Calculated properties

Q: What does PBE+D3(BJ) give for InGa3Te4 (P3m1) (+2% biaxial strain in the (0001) plane)?
A: The εzz (z normal to the (0001) plane) is -1.712 %.

Task: estimate the DFT-PBE result for CuPt-type In₀.₅Al₀.₅P (-3% biaxial strain in the (0001) plane).
Answer: εzz (z normal to the (0001) plane) 1.677 %

Q: What does DFT-PBE give for FeAl₂F₉ (P-3m1, trigonal) (-1% biaxial strain in the (0001) plane)?
A: The εzz (z normal to the (0001) plane) is 1.074 %.

Task: estimate the DFT (LDA) result for AlCu (P-6m2, hexagonal) (+1.6% biaxial strain in the (0001) plane).
Answer: εzz (z normal to the (0001) plane) -1.104 %